First-principles data

Crystal  Space group  System  Method  Average electron effective mass [m0]
Cs2PdBiSb  #38  superlattice with 1/1 periodicity  r²SCAN  0.32